amorphous Ir65Ti35, melt-quenched | r2SCAN on PBEsol geometries (remark: a learned potential made the glass) | DOS at EF 0.65 states/(eV atom)
S/Mo(100) at a coverage of 5.1 atoms/nm², recoil ejection of S from the surface, kick along the outward normal to the S atom, which has 5 S-Mo bonds to the surface and is outermost, 0.79 nm² cell at 0 K, one trajectory after a recoil of 7.471 eV | r2SCAN molecular dynamics | site-projected magnetic moment of the S (atomic spheres) at 96.02 fs 0.92 μ_B
Al3Li (Pm-3m), one added atom of aluminum, having taken the site of one Li, which it pushed off | RPBE + dilute-defect thermodynamics (remark: not checked against measurements; defects are too plentiful for the dilute model) | effective defect formation energy in the stoichiometric compound at low temperature 2.20 eV
rutile TiO2 with 1 Zn for Ti and 2 Sb for Ti in 16 formula units, lowest arrangement found, stress-free, space group P1, the ideal rutile cell's axes a ≤ b | PBEsol (remark: the same calculation in r2SCAN+rVV10 missed its lab check; the rutile cell can't hold a distortion that may lower it; functionals disagree on whether it's polar; the cell is polar, so this may be a frozen ferroelectric's response; undoped rutile TiO2 comes out much too soft) | soft-mode frequency ωs in the a direction 74 cm^-1 | soft-mode frequency along the b axis 74 cm^-1 | c-axis soft-mode frequency 51 cm^-1 | soft-mode fraction of the ionic dielectric tensor component ε_ion,aa 0.18 | soft-mode fraction of the ionic dielectric constant along b 0.22 | fraction of the c-axis ionic permittivity due to the soft mode 0.67
2H-WS2:Sb (P63/mmc, 6.25% S-site substitution, [Sb] = 2.3×10²¹ cm⁻³), bulk layered crystal, periodic array of neutral dopants, at the undoped r2SCAN+rVV10 lattice, no spin-orbit coupling | HSE06 on r2SCAN+rVV10 geometries (remark: not checked against measurements; its carriers are neither clearly free nor bound) | doping-induced shift of the lowest level of the split conduction band edge (minority spin) -0.030 eV | weight of the conduction band minimum (CBM) state in its lowest split level, minority spin 55 % | energy of the second-lowest minority-spin CBM-derived level relative to the undoped CBM 0.027 eV | spectral weight of the second-lowest minority-spin level derived from the conduction-band edge 20 % | minority-spin shift of the third-lowest conduction-band-edge sublevel upon doping 0.124 eV | third-lowest split CB-edge level spectral weight, minority spin 18 %
the reaction N2H4* → 2 NH2* on Rh(211) precovered with 1.7 (MeCp) per nm², 1.78 nm² cell | rev-vdW-DF2 (remark: this method missed its lab check on clean surfaces' barriers; the layer has a lower arrangement that the search missed) | Ea from the adsorbed reactant 0.44 eV | Ea,rev (from separately adsorbed products) 2.67 eV
NbB2 (P6/mmm), Pt on the Nb site (PtNb) | PBEsol on r2SCAN geometries (remark: not checked against measurements) | dissolution energy of Pt with elemental bulk Pt and Nb as reference states 3.89 eV
a shorted capacitor of wurtzite Zn0.67Mg0.33O (0001) between Ti-ended TiC(111) electrodes, 8 cation planes thick, ordered alloy with zigzag chains of the rarer cation, rock-salt TiC strained to fit the film, single domain | RPBE on r2SCAN+rVV10 geometries (remark: the same calculation in r2SCAN+rVV10 missed its lab check; the electrode is strained by up to 6.1%; an interface reacted; carriers spilled into the film in r2SCAN+rVV10, so barriers and fields reflect a pinned band edge, not the interface; includes any change in the interface's bonding) | ferroelectric modulation of the electron barrier height (polarisation away from minus towards the electrode) -1.05 eV
HfZrO4 (Pc), oxygen divacancy (VO–VO), on the O site with 2 Hf + 2 Zr neighbours at a mean 2.19 Å and the O site with 2 Hf + 2 Zr neighbours at a mean 2.19 Å, net spin 1 μB at charge -1 and 0 μB at charge -2, in a metastable form at charge -2 | HISS (remark: one charge is never the lowest (negative U); such values missed their lab check) | relaxation energy in charge state -1, from the equilibrium geometry of charge state -2 0.70 eV | Huang–Rhys factor S for relaxation in charge state -1 from the geometry of charge state -2 18 | effective harmonic phonon energy of the q = -1 potential energy curve in the -1/-2 configuration coordinate diagram 28 meV | relaxation energy in charge state -2, from the equilibrium geometry of charge state -1 0.68 eV | Huang–Rhys factor S for relaxation in charge state -2 from the geometry of charge state -1 18 | effective harmonic phonon energy of the q = -2 potential energy curve in the -1/-2 configuration coordinate diagram 28 meV
N_O defect near the interface of SiO2 with the polar faces of GaN, 5.8 Å into the amorphous SiO2 from interface 1, the Ga face, (0001), of GaN against SiO2, at a site bonded to 2 Si | HSE06 (remark: one site in one model; shallow levels aren't counted) | charge state with minimum formation energy at the GaN VBM 1 e | stable charge state for the Fermi level at the GaN conduction band minimum -1 e
conversion of Ir(acac)(CO)2 to IrH(acac)(PH2)(CO)2 by vapor-phase oxidative addition of PH3, acac: acetylacetonate | transition-state theory with Eckart tunneling on ωB97M-V//ωB97X-D3(BJ) (remark: this method missed its lab check on rates; may be far slower at low pressure) | log10 of the high-pressure-limit rate constant (cm³ molecule⁻¹ s⁻¹) at 100 °C -25.7 | log10 of the high-pressure-limit rate constant (cm³ molecule⁻¹ s⁻¹) at 200 °C -23.1 | log10 of the high-pressure-limit rate constant (cm³ molecule⁻¹ s⁻¹) at 300 °C -21.3 | log10 of the high-pressure-limit rate constant (cm³ molecule⁻¹ s⁻¹) at 400 °C -20.1
α-cristobalite SiO2(101) with 4.9 single silanols per nm², reaction O-Ni(C5H5)* + H2O → O-Ni(OH)* + CpH (co-reactant's ligand exchange; following O-H* + NiCp2 → O-Ni(C5H5)* + CpH; the grafted Ni is bonded to one O of the surface), 1.63 nm² cell | HSE06-D3(BJ)//r2SCAN+rVV10 (remark: r2SCAN+rVV10 missed its lab check on barriers; a higher saddle may lie on the way) | activation barrier from the adsorbed state 1.31 eV | TS energy vs. separated reactants 0.52 eV | reverse barrier from the adsorbed products 0.34 eV | energetic span of the reaction path, desorption included (largest rise from any state to a later one) 1.42 eV
low-density a-InGaZnO4 model with ρ = 5.53 g·cm⁻³, O atom (neighbours In at 2.11 Å (which has 6 O), In at 2.16 Å (6 O), In at 2.17 Å (6 O), In at 2.21 Å (6 O)), defect-free, quenched sample 6, 1 eV broadening, energy scale calibrated to ZnO's measured peak | LAK with a full core hole on r2SCAN geometries (remark: not checked against measurements; a learned potential made the glass) | oxygen K-edge photoabsorption cross section at peak 1 of 2 1.02 Mb | O K-edge absorption cross section at the 2nd of 2 peaks 0.82 Mb
indium gallium oxide (amorphous, 3 In per 1 Ga), O atom (neighbours In at 2.06 Å (which has 5 O), In at 2.09 Å (4 O), In at 2.14 Å (6 O); 3.53 Å from the defect) at an O vacancy (charge +2; the missing O was bonded to 3 In; nearest metals In at 2.5 Å, In at 2.6 Å, In at 2.9 Å, Ga at 3.1 Å and In at 3.2 Å), 1 eV broadening, energy scale calibrated to ZnO's measured peak | r2SCAN with a full core hole (remark: such values missed their lab check; a learned potential made the glass; includes a lasting rearrangement of the glass) | rising-edge energy at 0.25 Mb in the O K-edge absorption spectrum 531.05 eV | center of mass of the O K-edge XAS spectrum between 528 and 548 eV 538.28 eV | photon energy of the 1st of 5 absorption maxima at the oxygen K edge 532.7 eV | O K-edge photoabsorption peak location (no. 2 of 5) 536.1 eV | O K-edge absorption peak energy (3rd of 5 peaks) 540.9 eV | 4th peak energy in O K-XANES (of 5 peaks) 544.4 eV
second transition state in the aqueous cleavage of the Si-N bond of Si(OSiH3)(NH2)2-NHSiH3 (a cluster model of silicon oxynitride) by HF with HCl, 3 further explicit waters, etchant at 1 mol/L, its parts already together, associative path; at this point: Si-O forms | B3LYP-D4/C-PCM | Si–N(leaving group) distance 1.737 angstrom | magnitude of the unstable-mode frequency 93 cm^-1 | interatomic distance r(Si-O) for the developing bond 2.788 angstrom | entering group–reaction centre–leaving group angle 74 deg
4H-SiC (P63mc), defect pair of Cl on the C site and As on the Si site (ClC–AsSi), 4H polytype, charge +2, on the Si site with 4 C at 1.89 to 1.90 Å and the C site with 4 Si at 1.89 Å, atom: Cl with 3 Si at 2.23 to 2.28 Å and 1 As at 2.76 Å, part of the defect | HSE06 ΔSCF on r2SCAN geometries (remark: such values missed their lab check, which had only other elements) | Cl 2p core-level binding energy shift relative to substitutional Cl on the C site in charge state +3 -0.89 eV
Mn migration along the hcp Ru (11-24)[1-100] symmetric tilt GB | r2SCAN (remark: this method missed its lab check) | energy change on segregation from the lowest-energy site in bulk Ru (negative if energetically favourable) -0.39 eV
alpha-Al2O3 (R-3c), Bi on Al's site, net spin 1 μB at charge +1 and 0 μB at charge 0 | DD-r2SCAN | (0/+1) defect level above the top of the valence band 3.80 eV | donor ionization energy (0/+1) 6.35 eV
a Ge dangling bond (backed by two Ge and one O) near the interface of GeO2 on Ge(001), 0.9 Å into the Ge from interface 1, total charge 0, reaction: among the atoms of Ge-Cl + H2O, a step that breaks Ge-Cl and O-H and forms Ge-O, Ge-Cl, Ge-O and O-H | r2SCAN + harmonic transition-state theory (remark: one path at one site in one model; a more direct path may be much lower; may include a change elsewhere in the stack; more than one step, with one saddle converged; only H's modes are counted, with one too many at the saddle; no tunnelling; not checked against measurements) | KIE (kH/kD) of the forward reaction at 125 °C 2.3 | KIE (kH/kD) of the forward reaction at 400 °C 1.6 | ratio of reverse rate constants for H and D, kr(H)/kr(D), at 125 °C 1.4 | ratio of reverse rate constants for H and D, kr(H)/kr(D), at 400 °C 1.2
a-InGaZnO (In:Ga:Zn = 1:4:1), O atom (of those within 4 Å) whose 1s level changes most at an O vacancy (charge 0) | HSE06 on r2SCAN geometries (remark: such values missed their lab check; a learned potential made the glass; some sites may ionize in a larger cell; some sites include a lasting rearrangement of the glass) | average absolute quadrupolar coupling constant C_Q of O-17, 3 sites bonded to 1 In, 1 Ga and 1 Zn 5.30 MHz
amorphous In-Zn oxide (In:Zn = 2:1), In atom (bonded to 6 O; to 5 O without the defect; 3.70 Å from the defect) at an O vacancy (charge +2; the missing O was bonded to 4 In and 1 Zn; nearest metals Zn at 2.3 Å, In at 2.4 Å, In at 2.4 Å, In at 2.5 Å and In at 2.8 Å) | r2SCAN (remark: not checked against measurements; a learned potential made the glass; includes a lasting rearrangement of the glass; without the cell's charged background, about 0.2 eV higher per unit of positive charge; with the core hole its sign may differ) | In 1s binding energy shift in the initial-state approximation, relative to the In mean in the pristine film 0.01 eV | initial-state indium 1s core-electron binding energy minus that of the same atom without the defect -0.08 eV
Si(111), with one OH on each top Si atom, ordered monolayer of the aminosilane C12H29NSi (O-H* + R-SiMe2(NMe2) → O-SiMe2R* + HNMe2, R = octyl), 2.61 molecules per nm², 1 per cell | rev-vdW-DF2 (remark: this kind of calculation missed its lab check) | height of the monolayer's topmost atom above that of the uncoated surface, excluding hydrogen atoms 8.0 angstrom
Ir(cyclo-CCHCHCHCH)(CH2CHCHCH2)* → Ir(CH2CHCHCH2)* + cyclo-CCHCHCHCH* on Ir(100) | rev-vdW-DF2 | Ir–C distance in the transition state, breaking bond 2.86 angstrom | ν_imag of the transition state (magnitude, slab frozen) 75 cm^-1 | net charge on the adsorbate at the saddle point (Bader partitioning) -0.38 e | zero-point energy correction to the forward activation energy -0.05 eV
Ga-substituted InP (F-43m, 1.56% Ga occupancy on the In site, 3.1×10²⁰ cm⁻³), periodic array of neutral dopants, at the undoped r2SCAN+rVV10 lattice, no spin-orbit coupling | TASK on r2SCAN geometries (remark: the same calculation in HSE06 missed its lab check) | calculated change in the gap between the host-like VBM and CBM on doping -0.017 eV
reaction CCHCH2CHCCHCH2CO* + O* → CCHCH2CHCCHCHCO* + OH* on the Pt(111) surface | rev-vdW-DF2 (remark: this method missed its lab check) | activation energy relative to the separately adsorbed reactants 1.23 eV
monoclinic Ga2O3, defect pair of Li on the Ga site and F on the O site (LiGa–FO), charge +1, spin 1, on the Ga site with 4 O at a mean 1.84 Å and the O site with 3 Ga at a mean 1.91 Å, about Cs symmetry, nucleus: Ga with 6 O at 1.93 to 2.07 Å, 2.01 Å from the atom with the most spin, mean of 2 alike | HSE06 (remark: the sign means little, as η is near 1) | ⁶⁹Ga nuclear quadrupole coupling eQV_zz/h 10.6 MHz | electric field gradient asymmetry parameter 0.95
HfO2 (Pca21), Zr on Hf's site, charge -1, spin 1/2, about C1 symmetry, nucleus: Hf with 7 O at 2.05 to 2.23 Å, 3.39 Å from the atom with the most spin | PBEsol on HSE06 geometries (remark: hardly checked against measurements for such a metal; the electron may be partly the host's own; the isotropic part lacks core polarization) | isotropic hyperfine coupling constant of ¹⁷⁷Hf -4.34 MHz | axial part (A∥ − A_iso)/2 of the ¹⁷⁷Hf hyperfine tensor 1.41 MHz
Cl adatom on I-precovered, Al-terminated Al3Ta(110) (4.3 I/nm²), 1.4 nm² cell | rev-vdW-DF2 | q_ads (Bader) -0.88 e | adsorbate-induced work function change -0.05 eV | largest harmonic frequency of the adsorbed species 235 cm^-1
ring scission of cyclo[C(CH)CCCHCH]* giving the open chain CHC(C)CHCHC* on Al-terminated Ni2Al3(10-11) | harmonic transition-state theory on RPBE//rev-vdW-DF2 (remark: the saddle has no imaginary mode on a rigid slab; the barrier may be too low, as DFT didn't follow the whole path) | log10 of the forward rate constant in s⁻¹ at 200 °C -0.9 | log10 of the forward rate constant in s⁻¹ at 300 °C 1.6 | log10 of the forward rate constant in s⁻¹ at 400 °C 3.3 | log10 of the reverse rate constant in s⁻¹ at 300 °C 5.2
the reaction AlH3(N(CH3)3)* → AlH2(N(CH3)3)* + H* on Al/Ir-terminated IrAl(110) precovered with 9.8 F per nm², 1.02 nm² cell | RPBE//rev-vdW-DF2 (remark: the surface itself rearranges; a bond is so stretched that an adsorbate may be little more than its pieces; the layer rearranges into a lower form than its reference; it may split as it lands; the layer has a lower arrangement that the search missed; counts from the reactant's rearranged layer; the top may be too high, as its layer is in a higher form than the reactant's; the search may have missed a lower arrangement of the layer; may include a further rebuilding of the surface) | Ea from the adsorbed reactant 0.39 eV
Cl⁻ coordination to the [SnCl(H2O)3]⁺ cation in water, giving neutral [SnCl2(H2O)] with loss of 2 H2O | ωB97M-V/SMD//B3LYP-D4 with 12 explicit outer waters plus a DLPNO-CCSD(T) correction found without them (remark: the same calculation in ωB97M-V/SMD missed its lab check; the method's mean absolute error on like measurements is 2.3 log units) | common logarithm of the equilibrium binding constant at 25 °C 3.2
orthorhombic Hf0.5Zr0.5O2(100)/amorphous SiO2 stack, O vacancy (charge -2; 3.0 Å into the orthorhombic Hf0.5Zr0.5O2 from the interface; nearest its centre are Zr at 1.7 Å, Hf at 2.1 Å and Zr at 2.3 Å) in a stack | PBEsol on HSE06 geometries (remark: atoms' shifts narrowly missed their lab check; one small model of the interface; the alloy is an ordered stand-in) | initial-state O 1s core-level shift (CLS) in binding energy due to the defect for a single atom at 2.6 Å from its centre (higher in value of 2 inequivalent sites there) 0.31 eV | initial-state O 1s BE shift due to the defect for the atom with the 3rd highest of 3 distinct values 2.7 Å from its center -0.26 eV | initial-state O 1s core-electron binding energy shift (ΔCEBE) induced by the defect on one atom lying 2.7 Å from its centre, the 2nd of 3 classes at that radius from highest to lowest value -0.15 eV | initial-state ΔBE(O 1s) due to the defect (single atom, highest ΔBE of 3 site types 2.7 Å from defect center) -0.08 eV | initial-state O 1s binding energy shift due to the defect, for a single atom 2.8 Å from the defect centre -0.25 eV | initial-state O 1s binding energy shift due to the defect, for a single atom 3.0 Å from the defect centre -0.38 eV